At the r2SCAN level, La3Ni2In3 (space group C2/m) shows a principal component of the electric field gradient at the nickel site of 9.51 ×10²¹ V/m², an asymmetry parameter of the electric field gradient at Ni of 0.24, a magnitude of the Ni quadrupole coupling constant of 37.2 MHz and a highest Ni NQR frequency of 18.8 MHz.
At the r2SCAN level, Ti6NbIn5 (space group Cmmm, no. 65) shows a principal component of the electric field gradient at the niobium site of 4.26 ×10²¹ V/m², an asymmetry parameter of the electric field gradient at Nb of 0.05, a magnitude of the Nb quadrupole coupling constant of 33.0 MHz and a highest Nb NQR frequency of 5.49 MHz.
At the r2SCAN level, TiP4O12 (space group Pbcn) shows a principal component of the electric field gradient at the titanium site of -3.49 ×10²¹ V/m², an asymmetry parameter of the electric field gradient at Ti of 0.39, a magnitude of the Ti quadrupole coupling constant of 20.8 MHz and a highest Ti NQR frequency of 4.39 MHz.
At the r2SCAN+rVV10 level, Na3La2YSe6 (space group C2/m, no. 12) shows a principal component of the electric field gradient at the lanthanum site of 3.17 ×10²¹ V/m², an asymmetry parameter of the electric field gradient at La of 0.34, a magnitude of the La quadrupole coupling constant of 15.8 MHz, a highest La NQR frequency of 3.34 MHz, a principal component of the electric field gradient at the yttrium site of 1.54 ×10²¹ V/m² and an asymmetry parameter of the electric field gradient at Y of 0.19.
According to r2SCAN, Na2PbHf3O8 (space group R3m, no. 160) has a principal component of the electric field gradient at the lead site of -4.06 ×10²¹ V/m², an asymmetry parameter of the electric field gradient at Pb of 0.00, a principal component of the electric field gradient at the hafnium site of 28.7 ×10²¹ V/m², an asymmetry parameter of the electric field gradient at Hf of 0.51, a magnitude of the Hf quadrupole coupling constant of 2336 MHz and a highest Hf NQR frequency of 487 MHz.
At the r2SCAN+U level, RbMnScF6 (space group P312) shows a principal component of the electric field gradient at the fluorine site of 2.78 ×10²¹ V/m² and an asymmetry parameter of the electric field gradient at F of 0.81.
At the r2SCAN+rVV10 level, C30H32N2O2S2Si2 (space group P-1, no. 2) shows a principal component of the electric field gradient at the oxygen site of 17.2 ×10²¹ V/m², an asymmetry parameter of the electric field gradient at O of 0.65, a magnitude of the O quadrupole coupling constant of 10.7 MHz, a highest O NQR frequency of 2.99 MHz, a principal component of the electric field gradient at the sulfur site of 16.3 ×10²¹ V/m² and an asymmetry parameter of the electric field gradient at S of 0.59.
According to r2SCAN+rVV10, Ba2NiRh (space group R3m) has a principal component of the electric field gradient at the nickel site of -4.42 ×10²¹ V/m², an asymmetry parameter of the electric field gradient at Ni of 0.00, a magnitude of the Ni quadrupole coupling constant of 17.3 MHz, a highest Ni NQR frequency of 8.66 MHz, a principal component of the electric field gradient at the rhodium site of 0.78 ×10²¹ V/m² and an asymmetry parameter of the electric field gradient at Rh of 0.00.
According to r2SCAN, Cs2KEuF6 (space group Fm-3m, no. 225) has a principal component of the electric field gradient at the cesium site of 0.082 ×10²¹ V/m², an asymmetry parameter of the electric field gradient at Cs of 0.00, a magnitude of the Cs quadrupole coupling constant of 0.0068 MHz, a highest Cs NQR frequency of 0.0015 MHz, a principal component of the electric field gradient at the potassium site of -0.29 ×10²¹ V/m² and an asymmetry parameter of the electric field gradient at K of 0.00.
At the r2SCAN level, Sc2C (space group Fd-3m) shows a principal component of the electric field gradient at the scandium site of 0.00 ×10²¹ V/m², a principal component of the electric field gradient at the carbon site of -0.68 ×10²¹ V/m² and an asymmetry parameter of the electric field gradient at C of 0.00.
According to r2SCAN, CrCo2ZnC (space group P4/mmm) has a principal component of the electric field gradient at the chromium site of -8.19 ×10²¹ V/m², an asymmetry parameter of the electric field gradient at Cr of 0.00, a magnitude of the Cr quadrupole coupling constant of 29.7 MHz, a highest Cr NQR frequency of 14.9 MHz, a principal component of the electric field gradient at the cobalt site of -5.86 ×10²¹ V/m² and an asymmetry parameter of the electric field gradient at Co of 0.30.
At the r2SCAN level, Ti5NbRh4 (space group P4/mmm, no. 123) shows a principal component of the electric field gradient at the niobium site of 9.34 ×10²¹ V/m², an asymmetry parameter of the electric field gradient at Nb of 0.00, a magnitude of the Nb quadrupole coupling constant of 72.3 MHz and a highest Nb NQR frequency of 12.0 MHz.
According to r2SCAN, ScMgZr2C (space group P4/mmm, no. 123) has a principal component of the electric field gradient at the scandium site of -8.31 ×10²¹ V/m², an asymmetry parameter of the electric field gradient at Sc of 0.00, a magnitude of the Sc quadrupole coupling constant of 44.2 MHz, a highest Sc NQR frequency of 9.47 MHz, a principal component of the electric field gradient at the magnesium site of -0.04 ×10²¹ V/m² and an asymmetry parameter of the electric field gradient at Mg of 0.00.
According to r2SCAN, LaCu9Ag2 (space group R-3m) has a principal component of the electric field gradient at the lanthanum site of 2.31 ×10²¹ V/m², an asymmetry parameter of the electric field gradient at La of 0.00, a magnitude of the La quadrupole coupling constant of 11.5 MHz, a highest La NQR frequency of 2.47 MHz, a principal component of the electric field gradient at the silver site of 1.03 ×10²¹ V/m² and an asymmetry parameter of the electric field gradient at Ag of 0.00.
At the r2SCAN level, SrNi2SnSb (space group P4/nmm, no. 129) shows a principal component of the electric field gradient at the antimony site of 3.01 ×10²¹ V/m², an asymmetry parameter of the electric field gradient at Sb of 0.00, a magnitude of the Sb quadrupole coupling constant of 39.5 MHz and a highest Sb NQR frequency of 11.8 MHz.
According to r2SCAN, Ca2IrAu (space group P4/mmm, no. 123) has a principal component of the electric field gradient at the calcium site of -0.37 ×10²¹ V/m², an asymmetry parameter of the electric field gradient at Ca of 0.00, a magnitude of the Ca quadrupole coupling constant of 0.361 MHz and a highest Ca NQR frequency of 0.077 MHz.
According to r2SCAN, CaMg2Al6O12 (space group P-6, no. 174) has a principal component of the electric field gradient at the calcium site of 9.38 ×10²¹ V/m², an asymmetry parameter of the electric field gradient at Ca of 0.00, a magnitude of the Ca quadrupole coupling constant of 9.26 MHz and a highest Ca NQR frequency of 1.98 MHz.
According to r2SCAN, BaIn3Sn (space group Cmcm, no. 63) has a principal component of the electric field gradient at the barium site of 1.49 ×10²¹ V/m², an asymmetry parameter of the electric field gradient at Ba of 0.17, a magnitude of the Ba quadrupole coupling constant of 8.52 MHz, a highest Ba NQR frequency of 4.28 MHz, a principal component of the electric field gradient at the tin site of 2.27 ×10²¹ V/m² and an asymmetry parameter of the electric field gradient at Sn of 0.59.
At the r2SCAN level, Mn2Pt5In (space group Pbam) shows a principal component of the electric field gradient at the manganese site of -1.36 ×10²¹ V/m², an asymmetry parameter of the electric field gradient at Mn of 0.68, a magnitude of the Mn quadrupole coupling constant of 10.9 MHz, a highest Mn NQR frequency of 3.03 MHz, a principal component of the electric field gradient at the indium site of -5.54 ×10²¹ V/m² and an asymmetry parameter of the electric field gradient at In of 0.95.
According to r2SCAN, Mg4VPd15 (space group P4/mmm, no. 123) has a principal component of the electric field gradient at the vanadium site of 0.18 ×10²¹ V/m², an asymmetry parameter of the electric field gradient at V of 0.00, a magnitude of the V quadrupole coupling constant of 0.227 MHz and a highest V NQR frequency of 0.049 MHz.
According to r2SCAN+rVV10, InSn(BF4)F2 (space group C2, no. 5) has a principal component of the electric field gradient at the indium site of 13.9 ×10²¹ V/m², an asymmetry parameter of the electric field gradient at In of 0.99, a magnitude of the In quadrupole coupling constant of 260 MHz, a highest In NQR frequency of 39.7 MHz, a principal component of the electric field gradient at the tin site of -29.7 ×10²¹ V/m² and an asymmetry parameter of the electric field gradient at Sn of 0.60.
According to r2SCAN, SrCaSi3 (space group Cmcm) has a principal component of the electric field gradient at the strontium site of 1.09 ×10²¹ V/m², an asymmetry parameter of the electric field gradient at Sr of 0.93, a magnitude of the Sr quadrupole coupling constant of 8.04 MHz, a highest Sr NQR frequency of 1.24 MHz, a principal component of the electric field gradient at the calcium site of -0.28 ×10²¹ V/m² and an asymmetry parameter of the electric field gradient at Ca of 0.87.
According to r2SCAN+rVV10, C7H7CoNO6 (space group C2/c, no. 15) has a principal component of the electric field gradient at the nitrogen site of -7.36 ×10²¹ V/m², an asymmetry parameter of the electric field gradient at N of 0.22, a magnitude of the N quadrupole coupling constant of 3.64 MHz, a highest N NQR frequency of 2.93 MHz, a principal component of the electric field gradient at the cobalt site of -11.9 ×10²¹ V/m² and an asymmetry parameter of the electric field gradient at Co of 0.33.
According to r2SCAN+U+rVV10, RbTlCuBr6 (space group P1) has a principal component of the electric field gradient at the rubidium site of -1.64 ×10²¹ V/m², an asymmetry parameter of the electric field gradient at Rb of 0.74, a magnitude of the Rb quadrupole coupling constant of 5.29 MHz, a highest Rb NQR frequency of 2.88 MHz, a principal component of the electric field gradient at the thallium site of 13.8 ×10²¹ V/m² and an asymmetry parameter of the electric field gradient at Tl of 0.83.
According to r2SCAN, CaSn(SO4)3 (space group R3c, no. 161) has a principal component of the electric field gradient at the calcium site of 1.50 ×10²¹ V/m², an asymmetry parameter of the electric field gradient at Ca of 0.00, a magnitude of the Ca quadrupole coupling constant of 1.48 MHz, a highest Ca NQR frequency of 0.316 MHz, a principal component of the electric field gradient at the tin site of -1.58 ×10²¹ V/m² and an asymmetry parameter of the electric field gradient at Sn of 0.00.
According to r2SCAN, ScAg4 (space group I4/m, no. 87) has a principal component of the electric field gradient at the scandium site of -1.34 ×10²¹ V/m², an asymmetry parameter of the electric field gradient at Sc of 0.00, a magnitude of the Sc quadrupole coupling constant of 7.12 MHz, a highest Sc NQR frequency of 1.53 MHz, a principal component of the electric field gradient at the silver site of -4.28 ×10²¹ V/m² and an asymmetry parameter of the electric field gradient at Ag of 0.43.
According to r2SCAN, CaTiNbIr2 (space group I-4m2, no. 119) has a principal component of the electric field gradient at the calcium site of 1.86 ×10²¹ V/m², an asymmetry parameter of the electric field gradient at Ca of 0.00, a magnitude of the Ca quadrupole coupling constant of 1.84 MHz, a highest Ca NQR frequency of 0.394 MHz, a principal component of the electric field gradient at the titanium site of 4.82 ×10²¹ V/m² and an asymmetry parameter of the electric field gradient at Ti of 0.00.
According to r2SCAN, Sc2Rh5B2P (space group P4/mbm, no. 127) has a principal component of the electric field gradient at the scandium site of -2.44 ×10²¹ V/m², an asymmetry parameter of the electric field gradient at Sc of 0.93, a magnitude of the Sc quadrupole coupling constant of 13.0 MHz, a highest Sc NQR frequency of 2.52 MHz, a principal component of the electric field gradient at the boron site of -0.52 ×10²¹ V/m² and an asymmetry parameter of the electric field gradient at B of 0.14.
At the r2SCAN+rVV10 level, Ag2HgSiTe2Se2 (space group C2) shows a principal component of the electric field gradient at the selenium site of 23.6 ×10²¹ V/m² and an asymmetry parameter of the electric field gradient at Se of 0.55.
At the r2SCAN level, Ca2LaRhPt2Pb3 (space group Amm2, no. 38) shows a principal component of the electric field gradient at the calcium site of 0.72 ×10²¹ V/m², an asymmetry parameter of the electric field gradient at Ca of 0.12, a magnitude of the Ca quadrupole coupling constant of 0.708 MHz, a highest Ca NQR frequency of 0.151 MHz, a principal component of the electric field gradient at the lanthanum site of -2.89 ×10²¹ V/m² and an asymmetry parameter of the electric field gradient at La of 0.84.
At the r2SCAN level, La9In2Al (space group P4/mmm) shows a principal component of the electric field gradient at the indium site of 0.83 ×10²¹ V/m², an asymmetry parameter of the electric field gradient at In of 0.00, a magnitude of the In quadrupole coupling constant of 15.5 MHz, a highest In NQR frequency of 2.58 MHz, a principal component of the electric field gradient at the aluminum site of -0.27 ×10²¹ V/m² and an asymmetry parameter of the electric field gradient at Al of 0.00.
According to r2SCAN, La4ZnAl2 (space group R-3m) has a principal component of the electric field gradient at the zinc site of -0.43 ×10²¹ V/m², an asymmetry parameter of the electric field gradient at Zn of 0.00, a magnitude of the Zn quadrupole coupling constant of 1.28 MHz, a highest Zn NQR frequency of 0.384 MHz, a principal component of the electric field gradient at the aluminum site of -0.04 ×10²¹ V/m² and an asymmetry parameter of the electric field gradient at Al of 0.00.